Calculated properties

Formula & Symmetry & Case & Method & Remark & log10 of the phosphorus solubility (atoms per host atom) at 100 °C & log10 of the phosphorus solubility (atoms per host atom) at 400 °C & log10 of the phosphorus solubility (atoms per host atom) at 800 °C \\
\hline
AlMo3 & Pm-3n, #223 & interstitial P atom (P_{i}), under 1 bar each of PH3 and H2, if no compound forms & r2SCAN+rVV10 on rescaled r2SCAN geometries & not checked against measurements & -55.2 & -30.1 & -18.4 \\